Hf-N scission by HF2⁻ at an oxidized Hf nitride surface (aqueous, cluster model Hf(OH)3-NH2), 3 further explicit waters, etchant at 1 mol/L, a path on which the metal first binds the new group
functional: ωB97M-V/C-PCM//B3LYP-D4
remark: this method missed its lab check; includes the metal's uptake of water; the metal may hold too few waters
Gibbs free energy of the product complex relative to the separated reactants at 25 °C: -226.3 kJ mol⁻¹

HF2⁻-mediated Sc–O bond scission in the Sc2O3 model cluster Sc(OH)F(H2O)-OSc(OH)2(H2O) in water, 3 further explicit waters, etchant at 1 mol/L, a path on which the metal first binds the new group
functional: PBE0-D3(BJ)/SMD//B3LYP-D4
remark: this method missed its lab check; includes the metal's uptake of water; the metal may hold too few waters; forms with a further bridge, which can be much lower, were left out
Gibbs free energy of the product complex relative to the separated reactants at 25 °C: -86.4 kJ mol⁻¹

Ge–O bond cleavage in Ge(OH)3-OGe(OH)3 (a cluster model of GeO2) by aqueous NH2OH attacking through its O atom, 3 further explicit waters, etchant at 1 mol/L, associative path
functional: ωB97M-V/SMD//B3LYP-D4
remark: this method missed its lab check
Gibbs free energy of the product complex relative to the separated reactants at 25 °C: 18.3 kJ mol⁻¹

Si–H bond-breaking reaction of Si(SiH3)(OH)2–H, a cluster model for Si, with F⁻(aq), 3 further explicit waters, etchant at 1 mol/L, associative path
functional: ωB97M-V/SMD//B3LYP-D4
remark: this method missed its lab check
Gibbs free energy of the product complex relative to the separated reactants at 25 °C: -65.2 kJ mol⁻¹

Si-O bond breaking by HF(aq) in SiO2 modeled as a Si(OSiH3)3-OH cluster, 3 further explicit waters, etchant at 1 mol/L, associative path
functional: ωB97M-V/SMD//B3LYP-D4
remark: this method missed its lab check
Gibbs free energy of the product complex relative to the separated reactants at 25 °C: 12.0 kJ mol⁻¹

aqueous cleavage of the Zn-O bond of Zn(OH)(H2O)2-OZn(OH)(H2O)2 (a cluster model of an oxide of In, Ga, Zn or Sn, such as IGZO or ITO) by two HF, 3 further explicit waters, etchant at 1 mol/L, its parts already together, a path on which the metal first binds the new group
functional: PBE0-D3(BJ)/SMD//B3LYP-D4
remark: this method missed its lab check; includes the metal's uptake of water; the metal may hold too few waters; forms with a further bridge, which can be much lower, were left out
Gibbs free energy of the product complex relative to the separated reactants at 25 °C: -62.1 kJ mol⁻¹

the aqueous cleavage of the Si-Ge bond of SiH2(OH)-Ge(SiH3)3 (a cluster model of SiGe) by F⁻, 3 further explicit waters, etchant at 1 mol/L, associative path
functional: ωB97M-V/SMD//B3LYP-D4
remark: this method missed its lab check
Gibbs free energy of the product complex relative to the separated reactants at 25 °C: -36.7 kJ mol⁻¹

aqueous Ge(SiH3)(OH)2-SiH3 + F⁻ reaction (Ge–Si cleavage, SiGe cluster model), 1 further explicit water, etchant at 1 mol/L, associative path
functional: r²SCAN-D4/SMD//B3LYP-D4
remark: this method missed its lab check; with so few waters the separated reactants lie too high, so the etchant seems too reactive
Gibbs free energy of the product complex relative to the separated reactants at 25 °C: -10.4 kJ mol⁻¹

acid hydrolysis of the Ge–O bond in the GeO2 cluster model GeCl(OH)2-OGeH3 by aqueous H3O⁺, 3 further explicit waters, etchant at 1 mol/L, associative path
functional: r²SCAN-D4/SMD//B3LYP-D4
remark: this method missed its lab check
Gibbs free energy of the product complex relative to the separated reactants at 25 °C: 29.2 kJ mol⁻¹

the aqueous cleavage of the B-O bond of B(OH)2-OB(OH)2 (a cluster model of B2O3) by water, 3 further explicit waters, in pure water, associative path
functional: ωB97M-V/C-PCM//B3LYP-D4
remark: this method missed its lab check
Gibbs free energy of the product complex relative to the separated reactants at 25 °C: 5.9 kJ mol⁻¹

the aqueous cleavage of the Ge-Si bond of Ge(GeH3)2(OH)-SiH3 (a cluster model of SiGe) by OH⁻, 3 further explicit waters, etchant at 1 mol/L, associative path
functional: r²SCAN-D4/SMD//B3LYP-D4
remark: this method missed its lab check
Gibbs free energy of the product complex relative to the separated reactants at 25 °C: 3.8 kJ mol⁻¹

aqueous cleavage of the Si-O bond of Si(OH)2-O in the ring Si(OH)2O(Si(OH)2O)3 (a cluster model of SiO2) by water, 3 further explicit waters, in pure water, associative path
functional: ωB97M-V/C-PCM//B3LYP-D4
remark: this method missed its lab check
Gibbs free energy of the product complex relative to the separated reactants at 25 °C: 8.2 kJ mol⁻¹

aqueous cleavage of the In-O bond of [In(OH)3-OSi(OH)3]⁻ (a cluster model of a silicate of In) by H2O2 (keeping its O-O bond), 3 further explicit waters, etchant at 1 mol/L, a path on which the metal first binds the new group
functional: LC-ωPBE-D3(BJ)/SMD//B3LYP-D4
remark: this method missed its lab check; includes the metal's uptake of water; the metal may hold too few waters; forms with a further bridge, which can be much lower, were left out
Gibbs free energy of the product complex relative to the separated reactants at 25 °C: 15.4 kJ mol⁻¹

the aqueous cleavage of the Si-N bond of Si(CH3)2(NH2)-NHSiH3 (a cluster model of SiCN) by water (helped by H3PO4), 3 further explicit waters, etchant at 1 mol/L, associative path
functional: PBE0-D3(BJ)/SMD//B3LYP-D4
remark: this method missed its lab check
Gibbs free energy of the product complex relative to the separated reactants at 25 °C: -48.7 kJ mol⁻¹

OH⁻-mediated Ge–Si bond scission in the SiGe model cluster Ge(SiH3)(OH)2-SiH3 in water, 3 further explicit waters, etchant at 1 mol/L, associative path
functional: ωB97M-V/C-PCM//B3LYP-D4
remark: this method missed its lab check
Gibbs free energy of the product complex relative to the separated reactants at 25 °C: -22.6 kJ mol⁻¹

aqueous Si(GeH3)(OH)2-GeH3 + F⁻ reaction (Si–Ge cleavage, SiGe cluster model), 3 further explicit waters, etchant at 1 mol/L, associative path
functional: ωB97M-V/SMD//B3LYP-D4
remark: this method missed its lab check
Gibbs free energy of the product complex relative to the separated reactants at 25 °C: -71.4 kJ mol⁻¹

the aqueous cleavage of the Si-Ge bond of Si(GeH3)F2-GeH3 (a cluster model of SiGe) by F⁻, 3 further explicit waters, etchant at 1 mol/L, associative path
functional: ωB97M-V/SMD//B3LYP-D4
remark: this method missed its lab check
Gibbs free energy of the product complex relative to the separated reactants at 25 °C: -109.9 kJ mol⁻¹

H3PO4-mediated Si–N bond cleavage in the Si(NHSiH3)3-NH2 cluster model of SiN_x in water, 3 further explicit waters, etchant at 1 mol/L, associative path
functional: LC-ωPBE-D3(BJ)/SMD//B3LYP-D4
remark: this method missed its lab check
Gibbs free energy of the product complex relative to the separated reactants at 25 °C: -85.2 kJ mol⁻¹

the aqueous cleavage of the Si-N bond of Si(OH)2F-NHSiH3 (a cluster model of silicon nitride) by HF, 3 further explicit waters, etchant at 1 mol/L, associative path
functional: ωB97M-V/SMD//B3LYP-D4
remark: this method missed its lab check
Gibbs free energy of the product complex relative to the separated reactants at 25 °C: -39.2 kJ mol⁻¹

Si–O bond cleavage in SiF3-OSiH3 (SiO2 cluster model) by HF with HCl in aqueous solution, 3 further explicit waters, etchant at 1 mol/L, its parts already together, associative path
functional: PBE0-D3(BJ)/SMD//B3LYP-D4
remark: this method missed its lab check
Gibbs free energy of the product complex relative to the separated reactants at 25 °C: 30.3 kJ mol⁻¹

aqueous cleavage of the B-N bond of B(NH2)(OH)-NHB(NH2)2 (a cluster model of boron nitride) by F⁻, 3 further explicit waters, etchant at 1 mol/L, associative path
functional: PBE0-D3(BJ)/SMD//B3LYP-D4
remark: this method missed its lab check
Gibbs free energy of the product complex relative to the separated reactants at 25 °C: 31.4 kJ mol⁻¹

F⁻-promoted Si–O bond hydrolysis of the SiO2 cluster model Si(OSiH3)2F-OSiH3 in water, 3 further explicit waters, etchant at 1 mol/L, associative path
functional: PBE0-D3(BJ)/SMD//B3LYP-D4
remark: this method missed its lab check
Gibbs free energy of the product complex relative to the separated reactants at 25 °C: 23.9 kJ mol⁻¹

Ti-O bond breaking by HF(aq) in TiO2 modeled as a Ti(OH)2F-OTi(OH)3 cluster, 3 further explicit waters, etchant at 1 mol/L, a path on which the metal first binds the new group
functional: r²SCAN-D4/SMD//B3LYP-D4
remark: this method missed its lab check; includes the metal's uptake of water; the metal may hold too few waters; forms with a further bridge, which can be much lower, were left out
Gibbs free energy of the product complex relative to the separated reactants at 25 °C: -13.2 kJ mol⁻¹

the aqueous cleavage of the B-N bond of B(OH)2-NHSiH3 (a cluster model of SiBN) by HF, 3 further explicit waters, etchant at 1 mol/L, associative path
functional: LC-ωPBE-D3(BJ)/SMD//B3LYP-D4
remark: this method missed its lab check
Gibbs free energy of the product complex relative to the separated reactants at 25 °C: -4.3 kJ mol⁻¹